diffusion of the pair of substitutional Sb and a vacancy on Si sites along the (011) twin boundary in C54 TiSi2, with a the shortest axis and c the longest by r2SCAN (remark: not checked against measurements) -> segregation energy relative to the same defect in bulk TiSi2 (negative = favourable) -0.96 eV